N_O-H complex near the a-Al2O3/a-In3GaZn2O8 interface (z = 2.4 Å into amorphous In3GaZn2O8, with z = 0 at interface 1) was studied in TASK (remark: one site in one model; shallow levels aren't counted; the passivant doesn't stay bonded at the defect; includes a wider rearrangement of the stack; a more oxidized form may be more stable; its depth differs with its charge), where its equilibrium trap charge state with EF at Ev of a-In3GaZn2O8 equals 6 e and its q at EF = E_CBM of amorphous In3GaZn2O8 equals 0.00 e.
Within r2SCAN+rVV10, a Cl atom (in ClH2Si; bonded to Si) of reacted SiH2Cl2 (split into ClFH2Si (with F from the slab, with no bond to the surface) and Cl (on Zn)) on fluorinated wurtzite ZnO(10-10) slab, 11.9 F per nm² (θ = 0.75 nm⁻²) (remark: the surface is metastable, as it has a lower form; other products may be lower) is found to have an interatomic distance between bonded Cl and Si atoms of 2.02 angstrom and a height relative to the topmost heavy atom of the surface before adsorption of 2.5 angstrom.
the prereactive complex in the gas-phase abstraction reaction of Nb(CH3)3Cl2 with OH forming Nb(CH2)(CH3)2Cl2 and H2O (spin multiplicity 2) was studied in PW6B95-D3(BJ)//ωB97X-D3(BJ) (remark: not checked against measurements), where its 298 K enthalpy referenced to the isolated reactants equals -63.5 kJ/mol.
an isolated slab with 6 metal-atom layers built from bulk ferroelectric Pca21 ZrO2 in the (001) orientation (polar direction [001], 1×2 periodicity, 2 each of OH⁻/H⁺ adsorbed on the positive/negative surface, 1 Zr-site Mg and 1 V_O, all per 53 Å² cell, dopants in the film's center) was studied in r2SCAN+rVV10 (remark: not checked against measurements; the doped film is only metastable; includes a rearrangement of a face), where its ΔE_sol for host + rock-salt MgO → Mg-doped host + monoclinic ZrO2 equals 0.763 eV per Mg.
Within HSE06 hybrid DFT, the (Hf_La–O_i) defect complex in A-type lanthanum sesquioxide (charge +2, spin 1/2, about C1 symmetry, nucleus: La with 7 O at 2.32 to 2.73 Å, 2.65 Å from the atom with the most spin) (remark: the isotropic part lacks core polarization) is found to have a smallest-magnitude principal value of the ¹³⁹La hyperfine tensor of -7.44 MHz, a principal ¹³⁹La hyperfine coupling of second-largest magnitude of -7.59 MHz and a principal ¹³⁹La hyperfine coupling of largest magnitude of 48.9 MHz.
H transfer to the surface (SiHCl3* → SiCl3* + H*) on the Si-terminated (112) slab of tetragonal MoSi2 with a preadsorbed I layer of 5.6 atoms nm⁻² (1.24 nm² surface supercell) was studied in rev-vdW-DF2 (remark: this method missed its lab check on clean surfaces' barriers; the surface itself rearranges; the barrier may be too high, as the path starts above the reactants' lowest state; the layer rearranges into a higher form than its reference, and a lower one may exist; the search may have missed a lower arrangement of the layer), where its activation energy (Ea) relative to the adsorbed reactant state equals 2.18 eV.
Within r2SCAN+rVV10, α-quartz SiO2(10-10) with 7.6 vicinal silanols per nm², after adsorbing 3.1 HF per nm² (surface unit cell of 1.31 nm²) is found to have an avg. Bader partial charge, added F on 1 Si of -0.87 e and a ⟨d(F–Si)⟩ for added F bonded to 1 Si of 1.583 angstrom.
Within r2SCAN meta-GGA, an O atom (bonded to 3 In and 1 Ga; 2.82 Å from the defect) at an O vacancy (charge +2; the missing O was bonded to 4 In; nearest metals In at 2.3 Å, In at 2.4 Å, In at 2.6 Å, In at 2.7 Å and Ga at 3.3 Å) in amorphous 3:2:1 indium-gallium-zinc oxide (remark: such values missed their lab check; a learned potential made the glass; the structure isn't a minimum in HSE06) is found to have a ¹⁷O quadrupolar coupling constant C_Q of 2.06 MHz and a ηQ of 0.49.
the gas-phase protolysis Pt(acac)2 + CH3CH(CH3)OH → Pt(CH3CH(CH3)O)(acac) + Hacac (Hacac: acetylacetone (enol), acac: acetylacetonate) was studied in ωB97X-D3(BJ) (remark: a species has a lower, rearranged form), where its entropy of reaction at 298 K and 1 bar equals 19.0 J/(mol K) and its ZPE contribution to the enthalpy of reaction equals -4.1 kJ/mol.
An O atom (bonded to 2 In and 2 Zn; 2.93 Å from the defect) at two interstitial H from a split H2 (charge 0; as one H on metal and a hydroxyl; the metals nearest to either H are Zn at 1.7 Å, Zn at 1.8 Å, Zn at 2.2 Å, In at 2.6 Å and In at 2.8 Å) in amorphous In-Ga-Zn oxide (In:Ga:Zn = 2:1:3) was studied in r2SCAN meta-GGA (remark: not checked against measurements; a learned potential made the glass; with the core hole its sign may differ), where its O 1s BE shift (initial state only) vs. mean O BE of the defect-free film equals -0.40 eV and its initial-state O 1s core-level binding energy shift relative to the same atom in the defect-free structure equals -0.10 eV.
Within r2SCAN+rVV10//rev-vdW-DF2, the reaction Rh(cod)(Cp)* → Rh(cyclo[CCHCHCHCH])(cod)* + H* on Rh(100) (cod: 1,5-cyclooctadiene) (remark: this method puts whole depositions too far uphill; an adsorbate's ring lies on the surface, and has nearly left its metal) is found to have a reaction energy relative to isolated adsorbed species, without coadsorbate interactions of -2.53 eV.
the reaction Si3H8* → SiH3SiHSiH3* + H* on Ni/Si-terminated NiSi(111) precovered with 2.6 PF3 per nm² (1.16 nm² cell) was studied in RPBE//rev-vdW-DF2 (remark: any barrier to entering the layer is left out), where its transition-state energy referenced to the vapor-phase reactant equals 1.21 eV.
The (Sc_Al–v_Al) defect complex in 2H-aluminium nitride (net magnetization 1 μB (q = -2), 0 μB (q = -3), metastable geometry for q = -2) was studied in HSE06 hybrid DFT, where its (2-/3-) triple acceptor level above the valence band equals 2.75 eV and its (2-/3-) triple acceptor level below the conduction band equals 2.84 eV.
the surface reaction SiH4* ⟶ SiH3* + H* over Si-terminated MnP-type RhSi (011) (b < a < c) bearing 12.6 Si per nm² of precoverage (1.58 nm² surface supercell) was studied in r2SCAN+rVV10//rev-vdW-DF2 (remark: not checked against measurements; the search may have missed a lower arrangement of the layer), where its reaction energy relative to isolated adsorbed species, without coadsorbate interactions equals -0.95 eV.
The Sn_Si defect in hexagonal NbSi2 (niobium disilicide) in P6222, hexagonal was studied in RPBE on r2SCAN geometries (remark: not checked against measurements), where its heat of solution of tin (references: bulk Sn and bulk Si) equals 1.54 eV.
Ga diffusion along the Σ7 (21-30)[0001] symmetric tilt grain boundary in hcp Ru was studied in GGA-PBEsol (remark: the same calculation in r2SCAN missed its lab check; may depend on the cell's width), where its Ga–V pair migration energy along [0001] (Ru sites) equals 2.02 eV, its migration activation energy Em of interstitial(cy) Ga parallel to [0001] equals 1.17 eV and its migration activation energy Em of interstitial(cy) Ga parallel to [4-510] equals 3.47 eV.